Simulation summary

crystal, space group, system, functional, remark, result
RuCoPtNi, P4mm, -, GGA-PBEsol, -, density of states within about 0.4 eV of the Fermi level 1.310 states/eV per atom; spin polarisation near the Fermi level -13.08 %; largest spin moment on one atom 1.062 μB
Zr2Si, I4/mcm, "tantalum on the zirconium site, 25% Ta-doped", r2SCAN meta-GGA, -, density of states within about 0.4 eV of the Fermi level 0.409 states/eV per atom
LuCoMnSi2, I-4m2, "neutral cobalt-on-lutetium antisite defect, 25-atom simulation cell", GGA-PBE, doubtful, density of states within about 0.4 eV of the Fermi level 0.755 states/eV per atom; spin polarisation near the Fermi level -24.41 %; net spin moment of the cell 10.16 μB; largest spin moment on one atom 2.100 μB
TiPdGe, P-62m, "antimony on the germanium site (next to 6 Pd and 3 Ti), site fraction 1/9", r2SCAN meta-GGA, -, density of states within about 0.4 eV of the Fermi level 0.549 states/eV per atom
Si2CGe, P3m1, "boron on the carbon site (site 2 of 2), 12.5% B-doped", LAK, doubtful, density of states within about 0.4 eV of the Fermi level 0.066 states/eV per atom
La7RuPdTe2, Cm, -, r2SCAN meta-GGA, -, density of states within about 0.4 eV of the Fermi level 0.952 states/eV per atom
Ti2AlN MAX phase, -, -, r2SCAN meta-GGA, -, density of states within about 0.4 eV of the Fermi level 0.432 states/eV per atom
Fe2Co2PtNi7, Pmm2, -, GGA-PBEsol, -, density of states within about 0.4 eV of the Fermi level 0.974 states/eV per atom; spin polarisation near the Fermi level -59.00 %; largest spin moment on one atom 2.849 μB
TaS2, R-3m, "arsenic on the sulfur site (site 1 of 2), site fraction 1/16", PBE+D3(BJ), -, density of states within about 0.4 eV of the Fermi level 0.441 states/eV per atom
ordered Sn0.5Ge0.5, P63mc, "antimony on the germanium site, site fraction 1/18", GGA-PBEsol, doubtful, density of states within about 0.4 eV of the Fermi level 0.150 states/eV per atom
InGa2PSb2, P3m1, "neutral gallium-on-antimony antisite defect (next to 3 Ga and 1 In), 24-atom simulation cell", WC, -, density of states within about 0.4 eV of the Fermi level 0.229 states/eV per atom
YCl, -, "sulfur on the chlorine site in a sheet, 25% S-doped", LDA (VWN)+SOC, -, density of states within about 0.4 eV of the Fermi level 0.925 states/eV per atom